First-principles data

Task: estimate the PET-OMAD-S (machine-learned potential) result for RbO (Immm).
Answer: mean atomic volume 21.7 Å³ per atom